BN in P-6m2 by SevenNet-0 (machine-learned potential) (remark: doubtful: it includes the strain energy of another functional's geometry) => E_f -1.33 eV per atom [expt.: BN (hexagonal, P63/mmc): formation enthalpy = -60.7 kcal/mol (298 K, combustion calorimetry)]
MgCd₄ZnS₆ (magnesium cadmium zinc sulfide) in Pm by MACE-MPA-0 (machine-learned potential) => E_f -0.79 eV per atom
CuPt-ordered InP₀.₅As₀.₅ by PBE (remark: doubtful: it includes the strain energy of another functional's geometry) => E_f -0.21 eV per atom
KSbSe2 in P2/c by PBE => E_f -0.71 eV per atom
ordered Zn₀.₅Cd₀.₅S₀.₂₅Se₀.₂₅Te₀.₅ in Pmm2 by PBE => E_f -0.53 eV per atom
Si2CGe in R3m by PBEsol => E_f 0.34 eV per atom
intermetallic AgAl in R-3m by PET-MAD-S 1.6 (machine-learned potential) => E_f -0.03 eV per atom
ordered Sn₀.₅Ge₀.₅SSe in P2/m by PBEsol+SOC (remark: doubtful: it includes the strain energy of another functional's geometry) => E_f -0.27 eV per atom